Calculated properties

Calculations on a film with its surfaces parallel to the (0001) planes of HfPd3 (ca. 12 Å thick, outermost palladium exchanged for nickel) with HSE06 hybrid DFT yield a D(E) averaged from about 0.2 eV below to about 0.2 eV above E_F of 0.214 states/eV per atom.
With DFT (PBEsol), we obtain for the (11-20) surface plane of CoCu2Al (R3m, no. 160) (5.2 Å thick film) a D(E) averaged from about 0.2 eV below to about 0.2 eV above E_F of 0.826 states/eV per atom, a near-E_F spin polarization of -36.91 % and a maximum atom-resolved spin moment of 1.502 Bohr magnetons.
Calculations on the (100) surface plane of Ag3CuIn (Pnma, no. 62) (7.0 Å thick film) with DFT (PBEsol) yield a D(E) averaged from about 0.2 eV below to about 0.2 eV above E_F of 0.341 states/eV per atom.
Calculations on Pt3In (I4/mmm, no. 139) with MS-B86bl yield a D(E) averaged from about 0.2 eV below to about 0.2 eV above E_F of 0.933 states/eV per atom and an average band velocity magnitude at E_F of 3.221 10⁵ m/s.